DFT results

formula  space group  case  theory  remark  ΔE_sub [eV]
NbRu₄Y₃  No. 123  Ru-site Ir (Ir(Ru)) (8-fold site), 1 in 16  HSE  doubtful: it includes the strain energy of another functional's geometry  -1.12
Ba₃BiO  No. 221  Bi-site Ge (Ge(Bi)), 1 in 8  GGA-PBEsol  doubtful  0.86
GeTaTi₂  No. 123  Ge-site In (In(Ge)), 1 in 8  GGA-PBEsol  -  1.40
Hg7STe6  I-4m2  Sb substituting for Hg (site 4 of 4), 1 in 14  HSE  doubtful  1.92
hcp iron  No. 194  Be on a lattice site (Be(Fe)), 1 in 36  PET-OMat-S (machine-learned potential)  doubtful: it relaxed to a cell whose proportions differ from the given one's by over 8%  0.05
Cd₂Se₄Sn  No. 121  Se-site Sb (Sb(Se)), 1 in 20  r²SCAN+rVV10  doubtful: it includes the strain energy of another functional's geometry  1.89
Au₂In₃PtSc₃  No. 157  In-site Zn (Zn(In)), 1 in 9  HSE  -  0.45
Pt₄S₃Se₃Te₂  No. 1  Te-site As (As(Te)) (site 1 of 2), 1 in 4  SevenNet-l3i5 (machine-learned potential)  doubtful: it includes the strain energy of another functional's geometry  0.39
BHf₅N₄  No. 87  N-site Se (Se(N)), 1 in 12  SevenNet-l3i5 (machine-learned potential)  -  3.08
C₂Hf₃N₂Zr  No. 160  C-site Si (Si(C)) (next to 3 Hf and 3 Zr), 1 in 8  r²SCAN  -  4.19
WZ indium phosphide  -  In-site Li (Li(In)), 1 in 18  GGA-PBEsol  doubtful  1.43
In₃Ir₂Ti₃  No. 189  Ti-site Mo (Mo(Ti)), 1 in 9  r²SCAN  -  1.83
Li4TeO5  P-1  Pb substituting for Li (site 2 of 5), 1 in 16  PET-MAD-S 1.6 (machine-learned potential)  -  4.37
AlCu₄In₃Se₈  No. 1  In-site Pb (Pb(In)) (site 1 of 3), 1 in 6  GGA-PBEsol  -  1.05
magnesium aluminate spinel  No. 227  Al-site Hg (Hg(Al)), 1 in 16  r²SCAN  doubtful  10.08
Ti₃V₈Zr  No. 156  vanadium-site Hf (Hf(V)) (site 1 of 4), 1 in 24  GGA-PBEsol  -  0.78
LaYPt2  Amm2  Ca substituting for La, 1 in 6  GGA-PBEsol  -  0.51
Ge₄SeTe₃  No. 8  Te-site Sb (Sb(Te)) (site 2 of 2), 1 in 9  GGA-PBEsol  -  0.56
Pb₅Sn₃Te₈  No. 65  Pb-site Na (Na(Pb)) (site 3 of 3), 1 in 10  r²SCAN+rVV10  doubtful: the cells may differ in a second way, such as a distortion that only some of them made, so their differences needn't come from the stated change  -0.75
Y8Sb3Te4  C2/m  S substituting for Te (site 3 of 3), 1 in 8  r²SCAN  -  -1.27
CaCo₂Ga₃  No. 63  Ga-site Li (Li(Ga)) (9-fold site), 1 in 12  r²SCAN  -  0.98
Y5InGa2  Fmmm  Hg substituting for In, 1 in 4  r²SCAN+SOC  -  0.10
Ge₅Si₂Sn  No. 82  Sn-site Pb (Pb(Sn)), 1 in 5  r²SCAN+rVV10  -  0.59
Cs2KInCl6  Fm-3m  Pb substituting for In, 1 in 4  r²SCAN  -  2.09